With r2SCAN+rVV10//rev-vdW-DF2, we obtain for chd adsorbed on Ru(0001) precovered with 1.3 PhEt per nm² (1.59 nm² cell, PhEt: ethylbenzene, chd: 1,3-cyclohexadiene) (remark: the same calculation in rev-vdW-DF2 missed its lab check on clean surfaces) an adsorption energy E_ads (negative = bound) of -2.38 eV.
With RPBE//rev-vdW-DF2, we obtain for SiH4 on the (321) surface of molybdenum precovered with 3.6 N(CH3)2 species per nm² (cell cross-section 1.11 nm^2) (remark: the same calculation in rev-vdW-DF2 missed its lab check on clean surfaces; an adsorbed state may be short-lived; only a state on top of the layer, and a chemisorbed one may have been missed; it may split as it lands) an adsorption energy E_ads (negative = bound) of 0.17 eV.